DFT results

| Compound | Symmetry | System | Theory | Remark | Result |
|---|---|---|---|---|---|
| Sr5La5CuNi4O20 | P1, triclinic | C_i center | r2SCAN | - | binding energy (BE) of one additional C atom -0.51 eV; relaxation volume Ω_rel of an interstitial carbon atom 37.0 Å³; change in total magnetization of the cell upon insertion of one C atom 4 μB |
| YAl3N4 | Cm, monoclinic | C_i center | r2SCAN | - | binding energy (BE) of one additional C atom -3.26 eV; relaxation volume Ω_rel of an interstitial carbon atom 10.2 Å³; change in total magnetization of the cell upon insertion of one C atom 2 μB |
| Sc3Ru2Zn | P4/mmm | interstitial C | r2SCAN | - | binding energy (BE) of one additional C atom -0.35 eV; relaxation volume Ω_rel of an interstitial carbon atom 12.3 Å³; change in total magnetization of the cell upon insertion of one C atom 0.00 μB |
| Hf4N5 | I4/m, tetragonal | C_i center | r2SCAN | - | binding energy (BE) of one additional C atom -3.51 eV; relaxation volume Ω_rel of an interstitial carbon atom 12.8 Å³; change in total magnetization of the cell upon insertion of one C atom 0.00 μB |
| Ba4HfO6 | R-3c | interstitial C | r2SCAN | with one O atom pushed out of its site | binding energy (BE) of one additional C atom -3.71 eV; relaxation volume Ω_rel of an interstitial carbon atom 15.5 Å³ |
| TiPt6Ga | P4/mmm, tetragonal | C_i center | r2SCAN | - | binding energy (BE) of one additional C atom -2.68 eV; relaxation volume Ω_rel of an interstitial carbon atom 8.7 Å³; change in total magnetization of the cell upon insertion of one C atom 0.00 μB |
| TaTe4 | P4/ncc, tetragonal | C_i center | r2SCAN | - | binding energy (BE) of one additional C atom -2.76 eV; relaxation volume Ω_rel of an interstitial carbon atom 8.7 Å³; change in total magnetization of the cell upon insertion of one C atom 0.00 μB |
| La3Ni2Cu3 | Cmcm, orthorhombic | C_i center | r2SCAN | - | binding energy (BE) of one additional C atom -0.84 eV; relaxation volume Ω_rel of an interstitial carbon atom 3.1 Å³; change in total magnetization of the cell upon insertion of one C atom 0.00 μB |